[DFT (PBEsol)] tetragonal InAlN2 (I-42d), V_In^{0}, 32-atom supercell: average outward displacement of the defect's nearest neighbors = 0.343 Å, max. displacement of host atoms = 0.348 Å
[DFT (PBEsol)] rhombohedral TiZrCN (R3m), P_C, sublattice concentration 1/7: density of electronic states g(E) within roughly 0.4 eV on either side of the Fermi level = 0.310 states/eV per atom
[PBE+D3(BJ)] monoclinic Hf2ZrSe5Te (Cm), sheet, 1-layer (remark: doubtful): E_vac − EF = 5.0 eV
[DFT (PBE)] rhombohedral K2ClBr (R-3m), (11-20)-oriented surface, 9.2-Å-thick slab: surface energy γ = 0.2 J m-2
[DFT (PBEsol)] orthorhombic Al2GaP2As (Imm2), Ga_Al^{0}, 30-atom supercell: average outward displacement of the defect's nearest neighbors = -0.004 Å, max. displacement of host atoms = 0.007 Å
[r2SCAN meta-GGA] rock-salt ZrN (Fm-3m), (001) surface, 11.4 Å film: mean NN distance = 2.251 Å, distance between the top and bottom atomic planes of the slab = 9.302 Å, shortest interatomic contact = 2.188 Å
[SevenNet-l3i5+D3(BJ) (machine-learned potential)] cubic zinc oxide (F-43m), V_Zn^{0}, 32-atom host supercell, Zn-rich regime: formation energy = 5.5 eV
[DFT (PBE)] trigonal CdZn3O4 (P3m1), Zn_Cd^{0}, 32-atom host supercell, chemical potentials taken from the elemental phases: formation energy = -1.1 eV
[DFT (PBE)] monoclinic Ti2GeSi3 (C2): a-axis length = 4.872 Å, cell length b = 8.371 Å, unit cell dimension c = 4.952 Å, ρ = 4.768 g/cm³, mean NN distance = 2.568 Å, mean interatomic distance between titanium and its 10 nearest neighbouring atoms = 2.712 Å
[DFT (PBEsol)] InGa5Al2N8 (I-4m2), neutral Ga vacancy (site 1 of 2), 32-atom cell: average outward displacement of the defect's nearest neighbors = 0.215 Å, max. displacement of host atoms = 0.275 Å
[DFT (PBE)] orthorhombic PtPd3Ni2Si3 (Amm2), (010)-oriented surface, 15.9-Å-thick slab (remark: doubtful: it includes the strain energy of another functional's geometry): surface energy γ = 2.0 J m-2
[r2SCAN meta-GGA] Bi2InSbTe6, V_Te^{0} (next to 4 Bi, 1 In and 1 Sb) in a sheet, 20-atom supercell: theoretical largest energy gap near the Fermi level = 0.253 eV, theoretical energy gap between occupied and unoccupied states = 0.000 eV
[r2SCAN+rVV10] trigonal Bi5SbSe4Te5 (P3m1) (remark: doubtful: it includes the strain energy of another functional's geometry): ΔHf = -0.3 eV/atom
[HSE06@PBE] tetragonal TlInSe2 (I4/mcm), (101) surface, 10.4 Å film: EA = 3.3 eV
[PW91] tetragonal Ti2CN (P4/mmm), (110)-oriented surface, 10.7-Å-thick slab (remark: doubtful: it includes the strain energy of another functional's geometry): surface energy γ = 1.5 J m-2
[PET-OMat-S (machine-learned potential)] monoclinic TaAsP (C2/m): lowest optical-branch frequency at the BZ center (negative for an imaginary mode) = 117.2 cm^-1
[LDA+U] cubic thallium hexafluorosilicate (Fm-3m): theoretical largest energy gap near the Fermi level = 4.687 eV, theoretical energy gap between occupied and unoccupied states = 4.687 eV
[DFT (PBEsol)] MgIn (P4/mmm), (110) surface, 11.6 Å film: E_vac − EF = 4.0 eV
[vdW-DF-cx] rhombohedral InGaN2 (R3m), (11-20)-oriented surface, 6.8-Å-thick slab: ionization potential (IP) = 5.3 eV
[DFT (PBEsol)] trigonal Co2Cu (P-3m1): bulk modulus K = 199 GPa
[HSE06 hybrid DFT] t-hafnium oxide, (100)-oriented surface, 10.8-Å-thick slab (remark: doubtful: the cells may differ in a second way, such as a distortion that only some of them made, so their differences needn't come from the stated change): theoretical lowest direct bandgap = 5.484 eV [measured: bulk HfO2 (phase not stated): smallest direct gap 5.9 eV]
[DFT-LDA] Zn4S3Se (Cm), (010) surface, 9.8 Å film: EA = 3.9 eV
[r2SCAN+D3(BJ)] monoclinic gallium selenide (C2/m), sheet, 3 monolayers: orientationally averaged effective hole mass (harmonic average) = 0.910 m0
[DFT (PBE)] rhombohedral AlBNSb (R3m): density of electronic states g(E) within roughly 0.4 eV on either side of the Fermi level = 0.146 states/eV per atom
[DFT (PBEsol)] orthorhombic In4Ga2P3Sb3 (Pmm2), Si_Sb (site 1 of 3), sublattice concentration 1/6 (remark: doubtful): net spin magnetization integrated over the cell = 0.102 μB, maximum site-projected spin moment = 0.019 μB
[PET-OMat-S (machine-learned potential)] hexagonal AuAg3 (P6_3/mmc), Ni_Au, sublattice concentration 1/6: ΔE_sub = 1.0 eV
[r2SCAN+D4] GaAlAsP (Cm): ΔHf = -0.6 eV/atom
[HSE06@PBE] hexagonal cadmium selenide, (10-10)-oriented surface, 15.2-Å-thick slab: theoretical lowest direct bandgap = 1.706 eV [measured: bulk CdSe (P63mc): band gap 1.8 eV (295 K)]
[r2SCAN meta-GGA] MgCdS2 (R-3m): a-axis length = 3.772 Å, unit cell dimension c = 18.50 Å, ρ = 4.390 g/cm³, mean NN distance = 2.645 Å, shortest interatomic contact = 2.621 Å
[r2SCAN meta-GGA] In5NAs4 (R3m), (11-20) surface, 4.2 Å film: theoretical lowest direct bandgap = 1.713 eV
[DFT-LDA] tetragonal PtNiSi2 (P4mm): density of electronic states g(E) within roughly 0.2 eV on either side of the Fermi level = 0.270 states/eV per atom, average Fermi velocity = 5.595 10⁵ m/s
[r2SCAN meta-GGA] Ag2CuSn (Pm), (010) surface, 20.6 Å film: density of electronic states g(E) within roughly 0.2 eV on either side of the Fermi level = 0.272 states/eV per atom